DFT results

1. diffusion of the Cu vacancy along the metastable form of the Σ5 (310)[001] symmetric tilt grain boundary in θ-CuAl2: r2SCAN (remark: not checked against measurements; metastable, as the host can rebuild around the defect) segregation energy from the same defect in bulk CuAl2 (negative if bound) -0.38 eV
2. diffusion of the Al self-interstitial along the metastable form of the coincidence interface of Al-terminated θ-CuAl2(001) with Ta-terminated WC-type TaN(0001), matched at 3:15 surface cells, rotated by 15°, TaN strained by 0.1% and -3.7%: RPBE (remark: the same calculation in r2SCAN missed its lab check; an idealized interface; the defect's lowest form includes an antisite, and might come apart; the clean interface may be only metastable) segregation energy from the same defect in bulk CuAl2 (negative if bound) -1.57 eV
3. diffusion of the Cu vacancy along the coincidence interface of Al-terminated θ-CuAl2(001) with O-terminated α-quartz SiO2(0001), matched at 3:5 surface cells, rotated by 15°, SiO2 strained by 3.5% and -0.4%: PBEsol (remark: the same calculation in r2SCAN missed its lab check; an idealized interface) segregation energy from the same defect in bulk CuAl2 (negative if bound) -0.68 eV
4. diffusion of the Al vacancy along the coincidence interface of Al-terminated θ-CuAl2(001) with Ti(0001), matched at 3:15 surface cells, rotated by 15°, Ti strained by 0.1% and -3.6%: RPBE (remark: the same calculation in r2SCAN missed its lab check; an idealized interface; metastable, as the host can rebuild around the defect; not relaxed in its magnetic state; the interface was relaxed in a higher electronic state) segregation energy from the same defect in bulk CuAl2 (negative if bound) -0.52 eV